r²SCAN run on Hf3B2C2 (R-3m, rhombohedral) finished: electron-phonon resistivity at 300 K = 13.7 μΩ cm
PBEsol run on Hg3InS4 (I-42m, tetragonal) finished: mean atomic volume = 26.1 Å^3/atom
r²SCAN+rVV10 run on Mg3HgCd2Sb12 (40-1) (C2, monoclinic) finished: surface formation energy = 0.45 J m⁻²
r²SCAN run on Nb19Ge5 (023) (P2/m, monoclinic) finished: electron work function = 3.81 eV
r²SCAN+U run on Mn2Mo3O8 (P63mc, hexagonal) finished: compression modulus = 173 GPa
Boltzmann equation in r²SCAN+rVV10 run on MgGa2GeN4 (Cmc21), temperature: 300 finished: average lattice thermal conductivity at room temperature from the Boltzmann transport equation with r2SCAN = 88.61 W m-1 K-1, lowest directional κL at room temperature (r2SCAN+vdW) = 82.9 W m-1 K-1, ratio of maximum to minimum directional lattice thermal conductivity at room temperature from the Boltzmann transport equation with the r2SCAN functional = 1.20, ⟨Γ/ω⟩ (phonon BTE, r2SCAN, 300 K) = 0.40 %, off-diagonal fraction κOD/κL at room temperature (BTE, r2SCAN) = 0.23 %
r²SCAN+U run on BaCu3O4 (Cmmm, orthorhombic) finished: compression modulus = 88 GPa
r²SCAN+U with the gap of HSE06, with independent particles run on Rh3IrW2O12 (Cmm2, orthorhombic) finished: imaginary part of the film's refractive index at 365 nm = 1.94, film RI at 365 nm = 2.60
r²SCAN run on BaAu2O2 (I41/amd, tetragonal) finished: G = 17 GPa, Young's modulus (Y) = 47 GPa
r²SCAN run on LiLaMg2 (P42/mmc, tetragonal) finished: calculated bandgap energy = 0.00 eV
r²SCAN run on Mg5Hg2Ga (112) (I4/mcm, tetragonal) finished: surface formation energy = 0.70 J m⁻²
r²SCAN+rVV10 run on MgIn3N4 (221) (P-43m, cubic) finished: surface formation energy = 1.63 J m⁻²
HSE06 run on Ba2ZnN2 (I4/mmm) finished: calculated Eg (direct) = 1.33 eV
r²SCAN+rVV10 run on TlNbSe3 (130) (Cmc21, orthorhombic) (remark: perhaps lowered by a distortion) finished: surface formation energy = 0.26 J m⁻²
PBEsol run on YSc7O4 (R3m) finished: formation energy = -2.01 eV/atom
r²SCAN run on ScMgB4 (Cmmm, orthorhombic) finished: formation energy = -0.43 eV/atom